{"compound": "Cr₃GaN", "space_group": "No. 115", "method": "the RPA on formation and cohesion (on r2SCAN's orbitals)", "RPA cohesive energy [eV per atom]": 3.93, "random-phase-approximation (RPA) formation energy [eV per atom]": -0.258}
{"compound": "Mn₃SnN antiperovskite", "method": "r2SCAN", "B0 [GPa]": 90}
{"compound": "Zr₂CuAs", "space_group": "No. 11", "method": "r2SCAN", "formation enthalpy [eV per atom]": -0.8}
{"compound": "Y₃GaS₆", "space_group": "No. 36", "method": "r2SCAN", "B0 [GPa]": 69}
{"compound": "GeTe", "space_group": "Pnma", "experimental value": "GeTe (R3m): formation enthalpy -7.8 kcal/mol, or -0.169 eV/atom (298 K)", "method": "r2SCAN+rVV10", "formation enthalpy [eV per atom]": 0.0}
{"compound": "LiFeAlH₆", "space_group": "No. 173", "method": "HSE06", "calculated Eg (direct) [eV]": 3.50}
{"compound": "Er₄AgAl₁₂ (111) surface", "space_group": "No. 229", "method": "r2SCAN", "vacuum work function [eV]": 4.2}
{"compound": "AlRu2O6", "space_group": "P321", "method": "r2SCAN", "average volume per atom [Å³/atom]": 10}
{"compound": "ScTi2N", "space_group": "Cmmm", "method": "r2SCAN", "net spin moment [μB/atom]": 0.0}
{"compound": "BeSiAsP", "space_group": "No. 9", "method": "r2SCAN+rVV10", "shear modulus G [GPa]": 70, "Young's modulus (Y) [GPa]": 168}
{"compound": "Ni5Ge", "space_group": "Cmme", "method": "r2SCAN", "mass density [g/cc]": 9.32, "E_compound − E_competing phases [meV per atom]": 41, "cohesion energy [eV per atom]": 4.65, "DOS at EF [per eV per atom]": 0.95}
{"compound": "Fe5Al4Si", "space_group": "P4/mmm", "system": "(110) surface", "method": "r2SCAN", "vacuum work function [eV]": 4.6}
{"compound": "Hf2MoSi2", "space_group": "P4/mbm", "method": "the RPA on the volume (on r2SCAN's orbitals)", "volume in the random-phase approximation [Å³/atom]": 16.54}
{"compound": "KIrS2", "space_group": "R-3m", "method": "the relaxation of a second structure type (r2SCAN)", "calculated shift in the Kohn–Sham gap upon conversion to the chalcopyrite polymorph [eV]": -1.51, "volume difference of the chalcopyrite polymorph relative to the original structure [%]": 16.7}
{"compound": "VMnGa5", "space_group": "Cmmm", "method": "r2SCAN", "average volume per atom [Å³/atom]": 15}
{"compound": "Mg₄CdS₅", "space_group": "No. 160", "method": "HSE06", "calculated bandgap [eV]": 3.4}
{"compound": "K₂Te₃", "space_group": "No. 62", "method": "HSE06", "calculated Eg (direct) [eV]": 1.52}
{"compound": "Cd₈Se₇S", "space_group": "No. 216", "method": "r2SCAN+rVV10", "formation enthalpy [eV per atom]": -0.7}
{"compound": "Ag2ZnSiTe4", "space_group": "I-4", "method": "r2SCAN", "electronic dielectric permittivity εel (r2SCAN meta-GGA)": 9.25}
{"compound": "SrZn₂O₃", "space_group": "No. 71", "method": "derived from r2SCAN and from AFQMC on cohesion (with the RPA's size correction)", "volume-normalised AFQMC cohesive energy [eV/Å³]": 0.3436}
{"compound": "Ti₃Ni₄As₄", "space_group": "No. 71", "method": "r2SCAN", "shear modulus G [GPa]": 64, "Young's modulus (Y) [GPa]": 170}
{"compound": "Ti₃TlBi₅", "space_group": "No. 191", "method": "r2SCAN+rVV10", "remark": "the crystal is unstable", "−ΔE_rxn for F₂ uptake [eV per molecule]": 9.73}
{"compound": "Ca₄AuGa₃", "space_group": "No. 25", "method": "r2SCAN", "mass density [g/cc]": 4.57, "E_compound − E_competing phases [meV per atom]": 25, "cohesion energy [eV per atom]": 3.13, "DOS at EF [per eV per atom]": 0.60}
{"compound": "Ti₂NbSi", "space_group": "No. 86", "method": "PBEsol", "shear modulus G [GPa]": 62, "Young's modulus (Y) [GPa]": 164}
{"compound": "Pd₉Si₂ (100) surface", "space_group": "No. 62", "method": "r2SCAN", "vacuum work function [eV]": 5.0}
{"compound": "CaBeSi₂Sb₄", "space_group": "No. 82", "method": "diffusion Monte Carlo on cohesion (with LDA's fixed nodes, against r2SCAN)", "ΔE_coh (DMC − DFT) [eV per atom]": -0.06}
{"compound": "RbLiZn₃O₄", "space_group": "No. 8", "method": "AFQMC on the volume (with the RPA's size correction)", "B_AFQMC [GPa]": 81.5, "V_AFQMC [Å³/atom]": 12.64, "auxiliary-field quantum Monte Carlo correction to the volume [%]": 0.2}
{"compound": "ZnPo", "space_group": "No. 216", "method": "HSE06", "calculated bandgap [eV]": 0.5}
{"compound": "Ti₂Ge", "space_group": "No. 140", "system": "double counting: fixed, bands: r2scan, kelvin: 600", "method": "r2SCAN+DMFT at 600 K with a fixed double counting, paramagnetic", "DMFT bandgap Eg in the PM phase [eV]": 0.0, "m*/m_band (DMFT)": 1.17, "Sommerfeld coefficient γ per formula unit from DMFT [mJ/(mol K²)]": 3.6, "maximum persistent local moment μ_loc (one Cartesian component, paramagnetic DMFT) [μ_B]": 0.06, "largest DMFT instantaneous on-site magnetic moment (z component) [μ_B]": 1.61}
{"compound": "Sc₃Ir₄Zn", "space_group": "No. 229", "method": "r2SCAN", "net spin moment [μB/atom]": 0.0}
{"compound": "Mg(BF₄)F", "space_group": "No. 15", "method": "r2SCAN+rVV10", "net spin moment [μB/atom]": 0.0}
{"compound": "MgSnP2", "space_group": "I-42d", "system": "(110) surface", "method": "r2SCAN", "surface formation energy [J/m2]": 0.8}